{"formula": "SiO2 in the amorphous state", "case": "one Xe atom, at one cell's bottleneck, in a ring of 8 Si and 8 O atoms, centred 2.06 Å from the nearest atom of the undisturbed glass, closest contact Xe to O 2.79 Å", "xc": "r2SCAN on r2SCAN+rVV10 geometries", "remark": "not checked against measurements; a learned potential made the glass", "permeation energy barrier ΔE_perm (top of the easiest pathway through the glass, with the free gas as zero) [eV]": 2.82, "diffusion barrier (highest point on the lowest-barrier path through the glass, relative to the lowest-energy site) [eV]": 2.76}
{"formula": "hydrogenated amorphous silicon carbide (SiC:H) with 42% H (modelled as Si40C44H60)", "case": "one triplet O2 molecule, at one cell's bottleneck, in a ring of 9 Si and 9 C atoms, centred 1.66 Å from the nearest atom of the undisturbed glass, closest contact O to H 1.87 Å", "xc": "r2SCAN on r2SCAN+rVV10 geometries", "remark": "not checked against measurements; the glass is a bond-switching model; the search can miss sites where the gas takes an electron or reacts", "permeation energy barrier ΔE_perm (top of the easiest pathway through the glass, with the free gas as zero) [eV]": 1.76, "diffusion barrier (highest point on the lowest-barrier path through the glass, relative to the lowest-energy site) [eV]": 1.64}
{"formula": "GeS2 in the amorphous state", "case": "one Ar atom, at one cell's bottleneck, centred 2.53 Å from the nearest atom of the undisturbed glass, closest contact Ar to S 3.02 Å", "xc": "r2SCAN+rVV10", "remark": "not checked against measurements; a learned potential made the glass; the top is approximate, as no saddle converged", "permeation energy barrier ΔE_perm (top of the easiest pathway through the glass, with the free gas as zero) [eV]": 0.54, "diffusion barrier (highest point on the lowest-barrier path through the glass, relative to the lowest-energy site) [eV]": 0.78, "ZPE correction to the activation energy of permeation [eV]": 0.02}
{"formula": "phosphosilicate glass with one P to eight Si (modelled as Si32P4O74)", "case": "one H2 molecule, at one cell's bottleneck, in a ring of 9 Si, 1 P and 10 O atoms, centred 2.29 Å from the nearest atom of the undisturbed glass, closest contact H to O 2.24 Å", "xc": "PBE0-D3(BJ) on r2SCAN+rVV10 geometries", "remark": "not checked against measurements; the glass is a bond-switching model", "permeation energy barrier ΔE_perm (top of the easiest pathway through the glass, with the free gas as zero) [eV]": 0.24, "diffusion barrier (highest point on the lowest-barrier path through the glass, relative to the lowest-energy site) [eV]": 0.40}
{"formula": "HfO2 in the amorphous state", "case": "one Ar atom, at one cell's bottleneck, in a ring of 5 Hf and 5 O atoms, centred 1.59 Å from the nearest atom of the undisturbed glass, closest contact Ar to O 2.48 Å", "xc": "rev-vdW-DF2 on r2SCAN+rVV10 geometries", "remark": "not checked against measurements; a learned potential made the glass; bonds of the glass change; a lower path may be missing", "permeation energy barrier ΔE_perm (top of the easiest pathway through the glass, with the free gas as zero) [eV]": 5.42, "diffusion barrier (highest point on the lowest-barrier path through the glass, relative to the lowest-energy site) [eV]": 3.07}
{"formula": "methyl-terminated OSG (SiCOH) with Me/Si ≈ 0.33 (Si30C10O55H30 cell)", "case": "one H2O molecule, at one cell's bottleneck, centred 0.85 Å from the nearest atom of the undisturbed glass, closest contact H to O 1.95 Å", "xc": "r2SCAN+rVV10", "remark": "not checked against measurements; the glass is a bond-switching model; a lower path may be missing", "permeation energy barrier ΔE_perm (top of the easiest pathway through the glass, with the free gas as zero) [eV]": -0.01, "diffusion barrier (highest point on the lowest-barrier path through the glass, relative to the lowest-energy site) [eV]": 0.49, "ZPE correction to the activation energy of permeation [eV]": 0.07}
{"formula": "SiOCN (amorphous, 11 at% H, model formula Si40O40N18C10H14)", "case": "one HF molecule, at one cell's bottleneck, in a ring of 7 Si, 2 N and 5 O atoms, centred 1.57 Å from the nearest atom of the undisturbed glass, closest contact H to O 1.43 Å", "xc": "r2SCAN+rVV10", "remark": "not checked against measurements; the glass is a bond-switching model; for the intact gas, which may also react with the glass", "permeation energy barrier ΔE_perm (top of the easiest pathway through the glass, with the free gas as zero) [eV]": 0.81, "diffusion barrier (highest point on the lowest-barrier path through the glass, relative to the lowest-energy site) [eV]": 1.45, "ZPE correction to the activation energy of permeation [eV]": 0.09}
{"formula": "hydrogenated amorphous silicon, with 10% H (modelled as H12Si108)", "case": "one CO2 molecule, at one cell's bottleneck, in a ring of 16 Si atoms, centred 1.52 Å from the nearest atom of the undisturbed glass, closest contact C to H 1.97 Å", "xc": "PBE0-D3(BJ) on r2SCAN+rVV10 geometries", "remark": "not checked against measurements; a learned potential made the glass; for the intact gas, which may also react with the glass", "permeation energy barrier ΔE_perm (top of the easiest pathway through the glass, with the free gas as zero) [eV]": 1.35, "diffusion barrier (highest point on the lowest-barrier path through the glass, relative to the lowest-energy site) [eV]": 1.29}